| Compound | Space group | Method | γ_surf [J/m2] |
|---|---|---|---|
| (331)-oriented Heusler Ru₂FeSn surface | - | r2SCAN+rVV10 | 2.6 |
| (010)-oriented PbCu₂CdSe₃S surface | Cm, monoclinic | r2SCAN | 0.3 |